First-principles data

| Compound | Method | q(Pt) (Hirshfeld, reactant 1) [e] | Second reactant's reacting Si–H bond length [angstrom] | Mayer bond order of the reacting Si-H bond in the second reactant | Hirshfeld charge at the Si center of the second reactant [e] |
|---|---|---|---|---|---|
| gas-phase oxidative addition of SiHCl3 to Pt(CH2CHCH2)2 to form PtH(CH2CHCH2)2(SiCl3) | ωB97X-D3(BJ) | 0.27 | 1.47 | 0.94 | 0.35 |